WC predicts that YScAlInN4 (space group Pmm2, no. 25) (remark: doubtful: it includes the strain energy of another functional's geometry) has a mixing energy relative to YScIn2N4 and YScAl2N4 in the Pmm2 structure of 87.69 meV/atom.